Computed values

Zr3NbCu2 [P4/mmm], (110) surface, 9.3 Å film by r²SCAN+D3(BJ)-ATM => calculated band gap 0.0 eV
Ba8Rh2AsP [P-1, no. 2] by LDA => calculated band gap 0.0 eV
AgBSe2 [P-1, no. 2] by PET-MAD-S 1.6+D3(BJ) (machine-learned potential) => shear modulus (Hill average) 9.21 GPa, Young's modulus (Hill average) 23.34 GPa, Poisson's ratio (Hill average) 0.268
FrVTe2 (francium vanadium telluride) [C2/c, no. 15], (001) surface, film thickness 11.3 Å by r2SCAN (remark: doubtful: the cell's symmetry or starting geometry may have kept it from a lower structure) => work function 4.1 eV